Compound & Space group & System & Theory & Remark & Result \\
\hline
Ni₂₆Pt₅AuGe₂₉Si₂B & Pm & (011) facet, slab: large & DFT (r2SCAN) & - & DFT-r2SCAN H₂O adsorption energy -0.56 eV; DFT-r2SCAN NH₃ adsorption energy -1.33 eV; r2SCAN adsorption energy difference (H₂O minus NH₃) 0.77 eV \\
Ba₂Mg₅Ag₅ & Pmmm & (001) facet & DFT (r2SCAN) & - & DFT-r2SCAN H₂O adsorption energy -0.78 eV; DFT-r2SCAN NH₃ adsorption energy -0.78 eV; r2SCAN adsorption energy difference (H₂O minus NH₃) 0.00 eV \\
Cu₉Sb₃BTe₁₂ & R3 & (112̄0) facet, slab: large & DFT (r2SCAN) & - & DFT-r2SCAN H₂O adsorption energy -0.60 eV; DFT-r2SCAN NH₃ adsorption energy -0.94 eV; r2SCAN adsorption energy difference (H₂O minus NH₃) 0.34 eV \\
C15 ZrMo₂ & - & - & DFT (r2SCAN) & −1.28 eV and −1.12 eV on other faces & DFT-r2SCAN H₂O adsorption energy -1.04 eV \\
nickelphosphide (trinickel phosphide) & - & (110) facet, slab: large & DFT (r2SCAN) & - & DFT-r2SCAN H₂O adsorption energy -0.55 eV; DFT-r2SCAN NH₃ adsorption energy -0.97 eV; r2SCAN adsorption energy difference (H₂O minus NH₃) 0.42 eV \\
Co₃Pt₅ & Cmmm & (221) facet & DFT (r2SCAN) & - & DFT-r2SCAN H₂O adsorption energy -0.58 eV; DFT-r2SCAN NH₃ adsorption energy -0.94 eV; r2SCAN adsorption energy difference (H₂O minus NH₃) 0.36 eV \\
IrPd12Pt12Cu7 & Pm-3m & (111) surface & DFT (r2SCAN) & - & DFT-r2SCAN H₂O adsorption energy -0.76 eV; DFT-r2SCAN NH₃ adsorption energy -1.59 eV; r2SCAN adsorption energy difference (H₂O minus NH₃) 0.83 eV \\
Co₈Pt₁₆BP₃ & P4/mmm & (001) facet, slab: large & DFT (r2SCAN) & - & DFT-r2SCAN H₂O adsorption energy -0.47 eV \\
Mg₂Pt₁₃Ag₅ & R3m & (0001) facet & DFT (r2SCAN) & - & DFT-r2SCAN H₂O adsorption energy -0.34 eV; DFT-r2SCAN NH₃ adsorption energy -0.88 eV; r2SCAN adsorption energy difference (H₂O minus NH₃) 0.55 eV \\
CoIr₂ & P6̄m2 & (0001) facet, slab: large & DFT (r2SCAN) & - & DFT-r2SCAN H₂O adsorption energy -0.47 eV \\
diiron trioxide (Fe₂O₃) & C2/m & (100) facet & DFT (r2SCAN) & - & DFT-r2SCAN H₂O adsorption energy -0.57 eV \\
Cu₁₇AlP₉ & I4̄m2 & (301) facet & DFT (r2SCAN) & - & DFT-r2SCAN H₂O adsorption energy -0.98 eV; DFT-r2SCAN NH₃ adsorption energy -1.43 eV; r2SCAN adsorption energy difference (H₂O minus NH₃) 0.46 eV \\
ReAg₆₃Al₈ & I4/mmm & (110) facet, slab: large & DFT (r2SCAN) & - & DFT-r2SCAN H₂O adsorption energy -0.31 eV; DFT-r2SCAN NH₃ adsorption energy -0.51 eV; r2SCAN adsorption energy difference (H₂O minus NH₃) 0.20 eV \\
Ni9AlSi2 & P-3m1 & (0001) surface, slab: large & DFT (r2SCAN) & - & DFT-r2SCAN H₂O adsorption energy -0.42 eV; DFT-r2SCAN NH₃ adsorption energy -0.88 eV; r2SCAN adsorption energy difference (H₂O minus NH₃) 0.46 eV \\
Mg₂NiIr₅B₂ & P4/mbm & (110) facet, slab: large & DFT (r2SCAN) & - & DFT-r2SCAN H₂O adsorption energy -1.18 eV; DFT-r2SCAN NH₃ adsorption energy -1.13 eV; r2SCAN adsorption energy difference (H₂O minus NH₃) -0.050 eV \\
CoIr & P3̄m1 & (0001) facet, slab: large & DFT (r2SCAN) & - & DFT-r2SCAN H₂O adsorption energy -0.27 eV \\
IrPt & C2/m & slab: large & DFT (r2SCAN) & - & DFT-r2SCAN H₂O adsorption energy -0.59 eV; DFT-r2SCAN NH₃ adsorption energy -1.32 eV; r2SCAN adsorption energy difference (H₂O minus NH₃) 0.73 eV \\
Co₃NiIr₂ & P6̄2m & (0001) facet & DFT (r2SCAN) & - & DFT-r2SCAN H₂O adsorption energy -0.47 eV; DFT-r2SCAN NH₃ adsorption energy -0.85 eV; r2SCAN adsorption energy difference (H₂O minus NH₃) 0.38 eV \\
YPaO4 & R-3m & (0001) surface & DFT (r2SCAN) & - & DFT-r2SCAN H₂O adsorption energy -0.62 eV \\
Cu₃Pt₃Ru₄Ir₂O₂₄ & Immm & (010) facet, slab: large & DFT (r2SCAN) & - & DFT-r2SCAN H₂O adsorption energy -1.43 eV; DFT-r2SCAN NH₃ adsorption energy -2.27 eV; r2SCAN adsorption energy difference (H₂O minus NH₃) 0.84 eV \\
K₂MgSnO₄ & I4̄ & (100) facet & DFT (r2SCAN) & - & DFT-r2SCAN H₂O adsorption energy -1.28 eV \\
Ni6IrO8 & Fm-3m & (100) surface, slab: large & DFT (r2SCAN) & - & DFT-r2SCAN H₂O adsorption energy -1.09 eV; DFT-r2SCAN NH₃ adsorption energy -1.73 eV; r2SCAN adsorption energy difference (H₂O minus NH₃) 0.63 eV \\
Cu₃₁O₁₆ & R3̄m & (011̄2) facet, slab: large & DFT (r2SCAN) & - & DFT-r2SCAN H₂O adsorption energy -0.90 eV; DFT-r2SCAN NH₃ adsorption energy -1.37 eV; r2SCAN adsorption energy difference (H₂O minus NH₃) 0.47 eV \\
NiPt3 & P4/mmm & (102) surface & DFT (r2SCAN) & - & DFT-r2SCAN H₂O adsorption energy -0.66 eV; DFT-r2SCAN NH₃ adsorption energy -1.08 eV; r2SCAN adsorption energy difference (H₂O minus NH₃) 0.42 eV \\